Computed values

Crystal  Space group  Functional  Result
BaGaAs  C2/m, no. 12  r2SCAN+rVV10  shortest Ga–Ga bond length 2.40 angstrom; distance between the nearest gallium and arsenic atoms 2.48 angstrom; distance between the nearest barium and gallium atoms 3.36 angstrom
Rb2CuCl5  I4mm, no. 107  r2SCAN+rVV10  distance between the nearest copper and chlorine atoms 2.22 angstrom; distance between the nearest rubidium and chlorine atoms 3.36 angstrom
In  R-3m  r2SCAN meta-GGA  shortest In–In bond length 3.08 angstrom
NiIr2Sn4  R-3m, no. 166  r2SCAN meta-GGA  distance between the nearest nickel and iridium atoms 2.60 angstrom; distance between the nearest iridium and tin atoms 2.64 angstrom; distance between the nearest nickel and tin atoms 2.69 angstrom